LaB6 (P4/mmm) (on the lattice of PuB6) was studied in GGA-PBEsol, where its mean distance to the nearest neighbour equals 1.819 Å and its mean distance from the La site to its 24 nearest neighbours equals 2.994 Å.

Within GGA-PBEsol, Hf6CoSe2 (P-62m) (+1.6% [1-100] uniaxial strain) is found to have a density of states within about 0.2 eV of the Fermi level of 0.524 states/eV per atom, an energy relative to the unstrained cell of 2.287 meV/atom and a uniaxial stress, positive in tension of 2.593 GPa.

Cs4K2SbP (P-6m2) (+2% uniaxial deformation along [0001], cell otherwise fixed) was studied in r²SCAN, where its calculated band gap equals 0.46 eV.

Within GGA-PBEsol, WFeIr2 (P4/mmm) (on the lattice of NbFeIr2) is found to have a mean distance to the nearest neighbour of 2.688 Å and a mean distance from the W site to its 12 nearest neighbours of 2.694 Å.